amorphous InGaZnO4 of low density (5.24 g/cm³), O atom (bonded to 2 Ga and 1 Zn; 2.69 Å from the defect) at interstitial H (charge +1; as a hydroxyl; nearest metals Ga at 2.4 Å, Ga at 2.5 Å, Ga at 2.5 Å, Ga at 2.6 Å and Zn at 2.8 Å); LAK on r2SCAN geometries (remark: such values missed their lab check; a learned potential made the glass); C_Q(¹⁷O) 5.03 MHz